Simulation summary

- Ga2RuV5 (space group P-4m2): r²SCAN+SOC energy of formation -0.4 eV/atom
- Zn2NbHf (space group Fm-3m): PET-OMAD-S (machine-learned potential) energy of formation -0.1 eV/atom
- Pt5ScP (space group P4/mmm): r2SCAN energy of formation -0.9 eV/atom
- PdPt3 (space group I4/mmm): MACE-MPA-0 (machine-learned potential) energy of formation 0.0 eV/atom
- NiReB2 (space group Amm2): HSE06 energy of formation -0.2 eV/atom
- Cd2NF (space group I41/amd): MS0 energy of formation -0.4 eV/atom
- NiIrSi (space group P42/mmc): MACE-MPA-0 (machine-learned potential) energy of formation -0.5 eV/atom
- ordered Na0.5Li0.5HgI3 (space group Cm): PBEsol energy of formation -0.8 eV/atom
- ordered Sc0.2In0.6Ga0.2N (space group R3m): HSE06 energy of formation -0.4 eV/atom
- AlIn4PN4 (space group Imm2): HSE06 (remark: doubtful: it includes the strain energy of another functional's geometry) energy of formation -0.1 eV/atom
- CdBaSr2 (space group P4mm): r²SCAN+SOC energy of formation -0.2 eV/atom
- Mn4Al3Ge (space group P4/mmm): PET-OMat-S (machine-learned potential) (remark: doubtful: it relaxed to a cell whose proportions differ from the given one's by over 8%) energy of formation -0.2 eV/atom
- α′-InAg3: OFR2 energy of formation 0.0 eV/atom
- SiCl4 (space group I-42m): rVV10 energy of formation -1.4 eV/atom
- Pt3Cd (space group Cmmm): rev-vdW-DF2 energy of formation -0.2 eV/atom
- Al3PdSc3Si2 (space group P-62m): vdW-DF2 energy of formation -0.7 eV/atom
- RuLaAsO (space group P4/nmm): mBEEF energy of formation -2.1 eV/atom
- C15 Cr2Nb (space group Fd-3m): LDA energy of formation 0.0 eV/atom; vs experiment: formation enthalpy -20.9 kJ/mol
- TiIrCu2 (space group P4/nmm): LDA energy of formation -0.3 eV/atom
- InTl2LuCl6 (space group R3): PET-OMat-S (machine-learned potential) energy of formation -1.7 eV/atom
- ZnCd2PbSe4 (space group Pm): r2SCAN energy of formation -0.7 eV/atom
- AgRbTe (space group P-6m2): r2SCAN energy of formation -0.8 eV/atom
- hexagonal ZrO: MACE-MPA-0 (machine-learned potential) energy of formation -2.5 eV/atom
- Sc3Se2S2 (space group C2/m): optB88-vdW (remark: doubtful: it includes the strain energy of another functional's geometry) energy of formation -2.0 eV/atom
- Tl2YLaTe4 (space group P2/m): vdW-DF-cx (remark: doubtful: it includes the strain energy of another functional's geometry) energy of formation -1.1 eV/atom
- ordered In0.4Al0.6P0.6Sb0.4 (space group R3m): PET-OMAD-S (machine-learned potential) energy of formation -0.2 eV/atom
- ordered Cd0.8Mg0.2S0.8Se0.2 (space group R3m): PET-OMat-S (machine-learned potential) energy of formation -0.8 eV/atom
- Na3TaSe2S2 (space group Fmm2): HSE06 energy of formation -1.2 eV/atom
- BaAlGaSe4 (space group Ama2): r²SCAN+D4 (remark: doubtful: it includes the strain energy of another functional's geometry) energy of formation -1.4 eV/atom
- SrVNO2 (space group Ima2): mBEEF energy of formation -2.3 eV/atom
- La4GePTe2 (space group P2/m): r2SCAN energy of formation -1.7 eV/atom
- RuMoTi (space group P4/nmm): HSE06 energy of formation -0.3 eV/atom